DFT results

We ran r²SCAN on InNaSb2 (P-421m, tetragonal) and found that its theoretical density is 5.10 g/cm^3, its energy relative to the most stable decomposition products is 58 meV/atom and its cohesive energy E_c is 2.43 eV per atom.

We ran r2SCAN+rVV10 on SeV2 (P4/nmm, tetragonal) and found that its E_p,mid/E_p,max of the three principal plasma energies is 1, its flat-surface absorptance averaged over the solar spectrum is 45 %, its daylight transmittance at a film thickness of 10 nm is 26 %, its localized surface plasmon resonance quality factor −ε_1/ε_2 at 633 nm is 0.00, its optical reflectance for 633 nm light is 47 % and its polarised reflectance contrast ΔR at 633 nm is 11 points.